First-principles data

hexagonal Ti2AlN (10-10) with a rhombohedral PdCoO2 (01-12) overlayer was studied in r2SCAN+rVV10, where its work of separation equals 2.18 J/m², its shortest distance across equals 1.95 Å and its contact potential equals 1.09 eV.
cubic CuCl (110) with a tetragonal CuAlS2 (110) overlayer was studied in r2SCAN+rVV10, where its work of separation equals 0.93 J/m², its shortest distance across equals 2.17 Å and its interface dipole equals 0.44 eV.
interfacial Pt_Ni in NiSi(100)/Si(111) (areal density 1.3 × 10¹⁴ cm⁻²) was studied in r²SCAN (remark: an idealized interface; this method failed its lab check), where its electron barrier equals 0.28 eV and its hole barrier equals 0.49 eV.
GaN (10-10) with a PtGe overlayer was studied in r2SCAN with HSE06 band edges (remark: this method failed its lab check), where its electron barrier equals 0.94 eV and its hole barrier equals 2.22 eV.